First-principles data

formula  system  method  remark  0 K thermochemical threshold energy [eV]
electron-induced loss of a singly charged chlorine cation from gas-phase VOCl2 leaving neutral VOCl and 2 free electrons  -  r²SCAN-D4//ωB97X-D3(BJ)  not checked against measurements  17.55
electron-induced loss of a singly charged chlorine cation from gas-phase SbOCl2 leaving neutral SbOCl and 2 free electrons  -  B2GP-PLYP-D3(BJ)//ωB97X-D3(BJ)  not checked against measurements  14.38
gas-phase ion-pair formation e⁻ + Si(NMe2)2(OiPr) → Si(NMe2)(OiPr)⁺ + NMe2⁻ + e⁻  -  B2GP-PLYP-D3(BJ)//ωB97X-D3(BJ)  not checked against measurements  9.19
the gas-phase dissociative ionization e⁻ + SiF2 → SiF⁺ + F + 2 e⁻  -  B2GP-PLYP-D3(BJ)//ωB97X-D3(BJ)  not checked against measurements  13.88
gas-phase dissociative electron attachment e⁻ + Si(NEt2) → Si + NEt2⁻  -  B2GP-PLYP-D3(BJ)//ωB97X-D3(BJ)  not checked against measurements  3.22
the gas-phase dissociative electron attachment e⁻ + SnHF2 → SnHF + F⁻  -  B2GP-PLYP-D3(BJ)//ωB97X-D3(BJ)  not checked against measurements  0.08
the gas-phase dissociative electron attachment e⁻ + CHClBrI → CHClI + Br⁻  -  ωB97M-V//ωB97X-D3(BJ)  not checked against measurements  -0.78
dissociative electron attachment to gas-phase AsF2Cl yielding Cl⁻ and AsF2  -  r²SCAN-D4//ωB97X-D3(BJ)  not checked against measurements  -0.04
gas-phase electron-impact dissociative ionization e + AuCl(CO) → AuCl⁺ + CO + 2e  -  CCSD(T)//ωB97X-D3(BJ)  not checked against measurements  12.66
gas-phase dissociative electron attachment e⁻ + Zr(NH2)(NMe2) → Zr(NH2) + NMe2⁻  -  B2GP-PLYP-D3(BJ)//ωB97X-D3(BJ)  not checked against measurements; a ground state's spin is unsure; spin-contaminated  3.40
the gas-phase dissociative electron attachment e⁻ + HNC → NH⁻ + C  parent molecule: hydrogen isocyanide  r²SCAN-D4//ωB97X-D3(BJ)  not checked against measurements  8.54
gas-phase electron-impact dissociative ionization e + IrOBr4 → IrOBr3⁺ + Br + 2e  -  ωB97M-V//ωB97X-D3(BJ)  not checked against measurements  10.42
the gas-phase dissociative electron attachment e⁻ + AsH(OH) → AsH⁻ + OH  -  PBE0-D3(BJ)//ωB97X-D3(BJ)  not checked against measurements  2.19
formation of the NiBr⁺/Cl⁻ ion pair in electron collisions with free NiClBr molecules  -  PBE0-D3(BJ)//ωB97X-D3(BJ)  not checked against measurements; a ground state's spin is unsure  9.12
electron-induced loss of a singly charged fluorine cation from gas-phase ZnFBr leaving neutral ZnBr and 2 free electrons  -  r²SCAN-D4//ωB97X-D3(BJ)  not checked against measurements  22.61
the gas-phase ion-pair formation e⁻ + Ni(PF3)4 → Ni(PF3)3⁺ + PF3⁻ + e⁻  -  r²SCAN-D4//ωB97X-D3(BJ)  not checked against measurements; the double hybrid and the other functionals disagree  10.20
ZrF4⁻ + PH3 channel of dissociative attachment to ZrF4(PH3) in the gas phase  -  PBE0-D3(BJ)//ωB97X-D3(BJ)  not checked against measurements  -0.18
the gas-phase dissociative electron attachment e⁻ + AlH(SiH3) → AlH + SiH3⁻  -  CCSD(T)//ωB97X-D3(BJ)  not checked against measurements  0.12
gas-phase dissociative electron attachment e⁻ + ZnCl(dmp) → ZnCl⁻ + dmp  dmp: 3-dimethylaminopropyl  r²SCAN-D4//ωB97X-D3(BJ)  not checked against measurements  1.34
gas-phase ion-pair formation e⁻ + Ir(allyl)(CO) → Ir(allyl)⁻ + CO⁺ + e⁻  -  r²SCAN-D4//ωB97X-D3(BJ)  not checked against measurements  15.92
gas-phase dissociative electron attachment e⁻ + AlMe(iPr) → Al(iPr) + CH3⁻  -  PBE0-D3(BJ)//ωB97X-D3(BJ)  not checked against measurements  2.07
the gas-phase dissociative ionization e⁻ + Ru(chd)(CO) → Ru(CO) + chd⁺ + 2 e⁻  chd: 1,3-cyclohexadiene  PBE0-D3(BJ)//ωB97X-D3(BJ)  not checked against measurements  10.40
gas-phase electron-impact dissociative ionization e + LaOF → LaO⁺ + F + 2e  -  B2GP-PLYP-D3(BJ)//ωB97X-D3(BJ)  not checked against measurements  11.33
the gas-phase dissociative ionization e⁻ + TiF2(OH) → TiF2 + OH⁺ + 2 e⁻  -  PBE0-D3(BJ)//ωB97X-D3(BJ)  not checked against measurements  18.01